Calculated properties

otherwise H-passivated (111) surface of Si, band of the bend of SiH bonded to three Si (2 modes per cell) at the reacting site after the step SiH4(g) → SiH3* + H* (at two neighbouring top atoms (bare Si and bare Si)), 1.2 nm² cell by r2SCAN+rVV10 (remark: the product may have lower forms) → harmonic vibrational frequency (intensity-weighted average) 629 cm^-1, harmonic wavenumber ν̃ of the deuterated analogue (D instead of H) 469 cm^-1
amorphous SiO2 with 4.1 OH per nm², band of the O-H stretch of hydrogen-bonded OH bonded to Si (the higher in wavenumber of 2 such; 2 modes per cell) at the reacting site after the step O-H* + SiMe3Cl → O-SiMe3* + HCl, 1.5 nm² cell by rev-vdW-DF2 (remark: such values missed their lab check in r2SCAN+rVV10; one small patch, and a learned potential made the glass; the product may have lower forms) → harmonic vibrational frequency (intensity-weighted average) 3440 cm^-1
H-covered Ge(111) surface, band of the bend of GeH bonded to three Ge (2 modes per cell) at the reacting site before the step AsH3(g) + H* → AsH2* + H2(g) (at a surface Ge atom), 1.2 nm² cell by GGA-PBEsol → harmonic vibrational frequency (intensity-weighted average) 538 cm^-1
monoclinic ZrO<sub>2</sub> (P2<sub>1</sub>/c), carbon–hydrogen defect pair (C<sub>O</sub>–H<sub>i</sub>), charge +3, at a 3-fold site of O, C1 symmetry, local vibrational mode: the 2nd highest of 5, a bend or wag of H across its bond to C by RPBE at r2SCAN's lattice → harmonic wavenumber ν̃ 1382 cm^-1
zinc-blende Si<sub>0.5</sub>Ge<sub>0.5</sub>, interstitial carbon (C<sub>i</sub>), an ordered alloy, charge +1, C2v symmetry, local vibrational mode: the highest of 4 by RPBE at r2SCAN's lattice → vibrational wavenumber in the harmonic approximation using a cell with 64 sites and a single k point 909 cm^-1
β-Si<sub>3</sub>N<sub>4</sub>, boron–hafnium defect pair (BSi–HfSi), charge -1, C1 but nearly Cs symmetry, local vibrational mode: the highest of 3, in a phonon gap by RPBE at r2SCAN's lattice (remark: its lab check passed, but had no case like this) → harmonic wavenumber ν̃ 835 cm^-1
wurtzite GaN (P63mc), F on N's site next to F on N's site, charge +2, C1 symmetry, local vibrational mode: the 2nd highest of 2, in a phonon gap by PBEsol at r2SCAN's lattice (remark: its lab check passed, but had no case like this) → harmonic wavenumber ν̃ 340 cm^-1
AlN(10-10) slab with a single H adsorbed on every top-layer N and a single NH<sub>2</sub> on every top-layer Al, loss peak (mostly the N-H stretch of weakly hydrogen-bonded NH bonded to three Al) in the infrared difference spectrum (after less before, reacting groups only, field normal to the surface, 20 cm-1 line width) of the step N-H* + HfCl4 → N-HfCl3* + HCl, 0.9 nm² cell by r2SCAN+rVV10 (remark: noisy force constants; the product may have lower forms) → band position (harmonic approximation) 3291 cm^-1
hydroxylated monoclinic HfO<sub>2</sub>(-111) slab carrying 2.3 bridging and 2.3 terminal OH groups per square nanometer, band of the O-H stretch of hydrogen-bonded OH bonded to two Hf (the lower in wavenumber of 2 such; one mode per cell) at the reacting site after the step O-H* + MoO2Cl2 → O-MoO2Cl* + HCl, 1.3 nm² cell by GGA-PBEsol (remark: such values missed their lab check in r2SCAN+rVV10; the product may have lower forms) → band position (harmonic approximation) 2797 cm^-1
bare Cu(111), band of the skeletal bend at CH bonded to two C (mixed with the skeletal bend at CH bonded to two C and Cu; skeletal bend at C bonded to two C and N; the 5th highest in wavenumber of 5 such; one mode per cell) at the reacting site after the step aniline → NHPh* + H* (aniline dissociates at a bond to H), 0.9 nm² cell by r2SCAN+rVV10 (remark: such values missed their lab check in r2SCAN+rVV10; the product may have lower forms) → band position (harmonic approximation) 405 cm^-1, harmonic wavenumber ν̃ of the deuterated analogue (D instead of H) 361 cm^-1
bixbyite In2O3 (Ia-3), interstitial O next to interstitial O, charge 0, C1 symmetry, local vibrational mode: the highest of 2, mainly a stretch of O-O by PBEsol at r2SCAN's lattice (remark: its lab check passed, but had no case like this) → harmonic wavenumber ν̃ 915 cm^-1
hydroxylated (0001) surface of hexagonal La<sub>2</sub>O<sub>3</sub> with 10.0 OH groups per square nanometer, band of the O-H stretch of hydrogen-bonded OH bonded to three La (one mode per cell), 1.2 nm² cell by GGA-PBEsol (remark: such values missed their lab check in r2SCAN+rVV10; one of several forms of this termination) → band position (harmonic approximation) 2806 cm^-1
4H-SiC, carbon–chlorine defect pair (CSi–ClC), 4H polytype, charge +3, Cs symmetry, local vibrational mode: the 4th highest of 4, mostly of atoms other than the defect's C, in a phonon gap by r²SCAN (remark: its lab check passed, but had no case like this) → harmonic wavenumber ν̃ 648 cm^-1
InGaZnO<sub>4</sub> (P2/m), aluminum–silicon defect pair (AlGa–SiGa), Ga and Zn ordered in rows, charge +1, C1 but nearly Cs symmetry, local vibrational mode: the highest of 6, mainly a stretch of O-Si by HSE06 at r2SCAN's lattice (remark: its lab check passed, but had no case like this) → harmonic wavenumber ν̃ 917 cm^-1
gaseous FeCl3⁻, quintet, anion of: iron trichloride by ωB97X-D3(BJ) → vibrational wavenumber in the harmonic approximation (mode 1 out of 6, lowest first) 92 cm^-1, vibrational wavenumber in the harmonic approximation (mode 2 out of 6, lowest first) 94 cm^-1, vibrational wavenumber in the harmonic approximation (mode 3 out of 6, lowest first) 119 cm^-1, vibrational wavenumber in the harmonic approximation (mode 4 out of 6, lowest first) 293 cm^-1, vibrational wavenumber in the harmonic approximation (mode 5 out of 6, lowest first) 371 cm^-1, vibrational wavenumber in the harmonic approximation (mode 6 out of 6, lowest first) 371 cm^-1
α-Al<sub>2</sub>O<sub>3</sub>, oxygen self-interstitial (O<sub>i</sub>), charge 0, C2 symmetry, local vibrational mode: the only one, mainly a stretch of O-O by RPBE at r2SCAN's lattice (remark: its lab check passed, but had no case like this) → harmonic wavenumber ν̃ 968 cm^-1
pristine Co(0001), band of the antisymmetric deformation of CH3 bonded to C (2 modes per cell) at the reacting site after the step EtSH → SEt* + H* (EtSH dissociates at a bond to H), 0.8 nm² cell by GGA-PBEsol (remark: such values missed their lab check in r2SCAN+rVV10; the product may have lower forms) → harmonic vibrational frequency (intensity-weighted average) 1406 cm^-1